DFT results

crystal	space group	system	theory	result
monoclinic ZrO₂	P2₁/c	Mg substitutional on Zr (Mg(Zr)), charge 0, C1 symmetry, atom: the defect's O, with 1 O, 2 Zr and 1 Mg as neighbours	DFT (r2SCAN)	on-site force constant (stiffest axis, with all other atoms held) 24.1 eV/Å²; on-site force constant (middle axis, with all other atoms held) 15.4 eV/Å²; on-site force constant (softest axis, with all other atoms held) 4.78 eV/Å²
θ-Al2O3	C2/m	Hf on Al's site next to interstitial H, charge 0, Cs symmetry, atom: the defect's H, with 2 Al, 1 Hf and 4 O as neighbours	DFT (r2SCAN)	on-site force constant (stiffest axis, with all other atoms held) 10.4 eV/Å²; on-site force constant (middle axis, with all other atoms held) 7.74 eV/Å²; on-site force constant (softest axis, with all other atoms held) 6.60 eV/Å²; harmonic zero-point energy with H less that with D 80 meV